DFT results

The reaction Hf(NMe2)* + 3 F* → Hf vacancy + HfF3(NMe2)(g) at a top Hf atom (originally bonded to 6 F) on (-111) HfF4 surface (surface area of 1.78 nm² per cell) was studied in r2SCAN+rVV10 (remark: not checked against measurements), where its desorption energy of the etch product equals 3.32 eV.

A defect pair of Mg replacing Hf and Si replacing Hf in ordered Hf0.5Zr0.5O2 [Pc, no. 7] (polar orthorhombic phase, Hf and Zr in alternate (001) planes, charge -1, spin 1/2, about C1 symmetry, nucleus: Si with 4 O at 1.60 to 1.69 Å and 1 Zr at 2.94 Å, part of the defect, 3.24 Å from the atom with the most spin) was studied in HSE06 (remark: this charge is never the stable one; the isotropic part lacks core polarization), where its isotropic ²⁹Si hyperfine coupling a equals 1.93 MHz and its axial ²⁹Si hyperfine coupling b (A∥ = a + 2b) equals -0.39 MHz.

A surface N atom (bonded to 2 H and 2 Hf, and to Hf of the adsorbate; donating an H bond to Cl; 0.1 Å above the adsorbate-free surface's top heavy atom) beside intact adsorbed HfCl4 on aminated (001)-oriented monoclinic HfO2 with surface densities of 3.8 nm⁻² for bridging NH2 and 3.8 nm⁻² for bridging OH (surface concentration Γ = 0.95 nm⁻²) was studied in PBEsol ΔSCF on r2SCAN+rVV10 geometries (remark: its lab check passed, but had no case like this; the surface is metastable, as it has a lower form), where its core-level N 1s binding energy (from the vacuum level of the adsorbate-free surface, calibrated to one measured line) equals 402.34 eV.

Within RPBE on r2SCAN geometries, interstitial In diffusion in titanium diboride [P6/mmm, no. 191] (remark: not checked against measurements) is found to have a migration barrier (within the (001) plane) of 3.43 eV, a upper bound on the migration barrier (in all three dimensions) of 3.73 eV, an energy of the true interstitial above the lowest form, where it takes a host atom's site of 3.15 eV and a migration barrier as a true interstitial, never resting on a host atom's site of 0.28 eV.

Within r2SCAN+rVV10, the band of the bend of SiH bonded to three Si (4 modes per cell) beside the reacting site before the step SiH3Cl(g) → SiH3* + Cl* (at two bonded surface atoms (bare Si and bare Si)) on Si(110) with adsorbed H covering the rest of the surface (in-plane cell area of 1.3 nm²) (remark: not checked against measurements) is found to have an infrared intensity (per cell, field normal to the surface) of 2.3 km/mol.

An In atom (bonded to 5 O; 3.72 Å from the defect) at an O vacancy holding one H (charge +1; as H on metal; the missing O was bonded to 3 In; nearest metals In at 2.1 Å, In at 2.2 Å, In at 2.2 Å, In at 3.0 Å and In at 3.5 Å) in non-crystalline In–Ga–Zn oxide with [In]:[Ga]:[Zn] = 4:1:1 was studied in LAK on r2SCAN geometries (remark: such values missed their lab check, which had only other elements; a learned potential made the glass), where its quadrupole coupling C_Q of ¹¹⁵In equals 286 MHz.

Within RPBE//rev-vdW-DF2, the reaction CH3CH(CH)O* → CH3CHCH* + O* on Si/Ti-terminated C54-TiSi2(131) (axes a < b < c) (remark: not checked against measurements) is found to have a reaction energy (each species adsorbed separately) of -1.13 eV.

a cluster of 2 Re atoms on the clean rutile TiO2(110) surface (adsorbed without reacting with the surface) was studied in r2SCAN+rVV10 (remark: this method missed its lab check; the heaped form may be barely stable, or a saddle; depends on the slab's thickness), where its energy of the heaped or upright form less the flat-lying form equals 1.65 eV.

Within ωB97M-V/SMD//B3LYP-D4, the oxidation of the Si–C bond of the SiC or SiCO cluster model Si(OH)F2–CH2SiH3 by CH₃C(O)OOH (aq) (3 more waters included explicitly, 1 mol dm⁻³ etchant, oxidation proceeds stepwise) (remark: this method missed its lab check) is found to have a Gibbs energy of the reactant complex relative to the separated reactants (25 °C) of 21.0 kJ/mol, a Gibbs energy of the first intermediate relative to the separated reactants (adduct, 25 °C) of 53.2 kJ/mol, a Gibbs energy of the second transition state relative to the separated reactants (Si-O forms and H transfer, 25 °C) of 77.6 kJ/mol, a Gibbs energy of the second intermediate relative to the separated reactants (adduct, 25 °C) of 40.9 kJ/mol and a Gibbs energy of the product complex relative to the separated reactants (25 °C) of -295.6 kJ/mol.

Within HSE06, a defect pair of C replacing Al and Si replacing Al in alpha-aluminum(III) oxide [R-3c, no. 167] (charge -1, spin 1/2, about C1 symmetry, nucleus: Al with 6 O at 1.81 to 2.07 Å, 2.82 Å from the atom with the most spin) is found to have a quadrupole coupling eQVzz/h of ²⁷Al of 2.70 MHz, a field-gradient asymmetry η of 0.14, a net spin on the atom (in its Voronoi cell) of 0.006 electrons, a net s spin on the atom (in its PAW sphere) of 0.002 electrons, a net p spin on the atom (in its PAW sphere) of 0.003 electrons and a net d spin on the atom (in its PAW sphere) of 0.001 electrons.

An ordered monolayer of the carboxylic acid C7H5F9O2 (R-COOH → RCOO* + ½ H2, R = 1H,1H,2H,2H-perfluorohexyl) on bare Al(111) (2.42 molecules per nm², 1 per cell) was studied in BEEF-vdW on rev-vdW-DF2 geometries (remark: not checked against measurements), where its work function of the uncoated surface equals 4.27 eV.

Within RPBE on r2SCAN geometries, In diffusing by the vacancy mechanism in ruthenium monosilicide [Pm-3m, no. 221] (substituting for Ru, as a complex with a vacant Ru site) (remark: not checked against measurements; may not be converged with the cell's size) is found to have a solute-vacancy binding energy (positive if they attract) of 0.39 eV.

The band of the Hf-O stretch of OH bonded to Hf (mixed with the bend of OH bonded to Hf and Si; the 2nd highest in wavenumber of 3 such; one mode per cell) at the reacting site after the step O-Hf(C5H5)(OH)2* + H2O → O-Hf(OH)3* + CpH (earlier: HfCp(NMe2)3 binds at O-H and loses NMe2 as HNMe2, then H2O replaces the grafted group's NMe2 with OH, releasing HNMe2 (twice)) on α-cristobalite SiO2(101) with 4.9 single silanols per nm² (1.6 nm² cell) was studied in rev-vdW-DF2 (remark: the product may have lower forms), where its mean length of the stretching bonds equals 1.991 Å.

P replacing O in zinc monoxide (total spin moment of 0 μB in the +7 charge state and 1 μB in the +6 charge state) was studied in HSE06 + one-dimensional multiphonon theory (remark: it has rearranged away from the named sites; the same atoms are lower as another defect; an unsure charge correction; one vibration describes it poorly; from an extrapolated curve; other routes probably dominate; such values missed their lab check badly, and real capture can be far faster), where its direct multiphonon capture cross-section at 300 K (electron capture at charge +7) equals 7.5e-17 cm², its direct multiphonon capture cross-section at 150 K (electron capture at charge +7) equals 1.4e-17 cm², its direct multiphonon capture cross-section at 450 K (electron capture at charge +7) equals 4.3e-16 cm², its direct multiphonon capture coefficient at 300 K (electron capture at charge +7) equals 1.8e-09 cm³/s and its activation energy of the capture cross-section near 300 K (electron capture at charge +7) equals 0.10 eV.

O interstitial near the o-HfO2(100)/a-SiO2 interface (4.8 Å from interface 1 in a-SiO2, bonded to 2 Si for q = 0 and to 2 Si for q = -2) was studied in HSE06 (remark: one site in one model; shallow levels aren't counted; the defect moves or rebonds away from this site; its depth differs with its charge), where its stable charge with the Fermi level at the VBM of orthorhombic HfO2 equals 0.00 e and its stable charge with the Fermi level at the CBM of orthorhombic HfO2 equals -2 e.

An O atom (bonded to 3 Ga; 2.45 Å from the defect) at an O vacancy with one H 4.0 Å away (charge +1; as H on metal; the missing O was bonded to 3 Ga; the metals nearest to the vacant site are Ga at 1.7 Å, Ga at 2.1 Å, Ga at 2.4 Å, Ga at 3.0 Å and Ga at 3.4 Å) in amorphous Ga-Zn oxide (Ga:Zn = 5:1) was studied in r2SCAN (remark: such values missed their lab check; a learned potential made the glass; includes a lasting rearrangement of the glass), where its quadrupole coupling C_Q of ¹⁷O equals 4.98 MHz and its field-gradient asymmetry η equals 0.23.

the product complex for the gas-phase ligand-exchange reaction BHBr2 + AlH3 → BH2Br + AlH2Br (multiplicity = 1) was studied in ωB97M-V//ωB97X-D3(BJ) (remark: not checked against measurements), where its enthalpy at 298 K relative to the separated reactants equals -227.4 kJ/mol.

W_i in a-SiN:H ([H] = 20 at.%) (charge state +3, EF at midgap, averaged over the lowest-energy site of each cell) was studied in r2SCAN (remark: not checked against measurements; the glass is a bond-switching model; the glass settled further in some cells), where its solution energy (against bulk W) equals 6.76 eV and its solution energy (against a free W atom) equals -1.17 eV.

Within LAK with a full core hole on r2SCAN geometries, an O atom (neighbours Ga at 1.84 Å (which has 4 O), Ga at 1.88 Å (5 O), Ga at 1.89 Å (4 O)) in Ga2O3 in the amorphous state (quenched, defect-free, sample ID 5, 1 eV broadening applied, energy calibrant: measured ZnO peak) (remark: not checked against measurements; a learned potential made the glass) is found to have a peak cross-section of the O K-edge absorption (1st of 3 peaks) of 1.27 Mb, a peak cross-section of the O K-edge absorption (2nd of 3 peaks) of 1.21 Mb and a peak cross-section of the O K-edge absorption (3rd of 3 peaks) of 0.34 Mb.

Within r2SCAN molecular dynamics, a PKA on the N sublattice of disilicon dinitride oxide (sinoite phase, lattice parameters c < b < a, knock-on atom bound to 3 Si, supercell of 200 atoms at 0 K, launched with 20.6 eV in the [0.24 -0.08 -1] direction, 35° from head-on toward a bonded neighbour, Si atom 1.4 Å ahead and 1.0 Å off the launch line, single run) is found to have a distance of the struck atom from its site (at 2.67 fs) of 0.44 Å, a distance of the struck atom from its site (at 4.02 fs) of 0.63 Å, a distance of the struck atom from its site (at 5.46 fs) of 0.80 Å, a distance of the struck atom from its site (at 7.99 fs) of 1.05 Å, a distance of the struck atom from its site (at 11.83 fs) of 1.40 Å and a distance of the struck atom from its site (at 17.1 fs) of 1.78 Å.

Within ωB97M-V/SMD//B3LYP-D4, the second transition state in the aqueous cleavage of the Si-N bond of SiF3-NHSi(OH)3 (a cluster model of silicon nitride) by water (helped by H3PO4) (3 further explicit waters, etchant at 1 mol/L, associative path; at this point: H transfer) is found to have a Si-N Wiberg bond order (bond to the leaving group) of 0.65, an intrinsic atomic orbital charge on the central Si of 1.99 e and an intrinsic atomic orbital charge on the leaving N of -1.13 e.

Within r2SCAN, a Ga atom (bonded to 5 O; 3.95 Å from the defect) at interstitial H (charge -1; as a hydroxyl; nearest metals Ga at 2.4 Å, Zn at 2.5 Å, In at 2.6 Å, Zn at 2.8 Å and Zn at 2.8 Å) in non-crystalline In–Ga–Zn oxide with [In]:[Ga]:[Zn] = 1:3:2 (remark: such values missed their lab check; a learned potential made the glass; metals trap two of the electrons, and in HSE06 such forms are almost never as stable as charge +1) is found to have a quadrupole coupling C_Q of ⁷¹Ga of -15.2 MHz and a field-gradient asymmetry η of 0.67.

near-interface V_O for SiO2 on the polar c-plane faces of 4H-SiC (5.2 Å into the amorphous SiO2 from interface 1, the Si face, (0001), of 4H-SiC against SiO2, total charge +1, reaction: Si-H-Si → Si-Si + H on a nearby anion) was studied in HISS + transition-state theory with a kT/h prefactor (remark: one path at one site in one model; the products have a lower arrangement; not checked against measurements), where its log10 of the zero-point-corrected reverse rate per second (at 125 °C) equals -4.6 and its log10 of the zero-point-corrected reverse rate per second (at 400 °C) equals 2.8.

the gas-phase dissociative electron attachment e⁻ + La(NH2)(OEt)2 → La(NH2)(OEt)⁻ + OEt was studied in PBE0-D3(BJ)//ωB97X-D3(BJ) (remark: not checked against measurements; a structure keeps a stray imaginary mode), where its thermochemical threshold energy at 0 K equals 3.89 eV.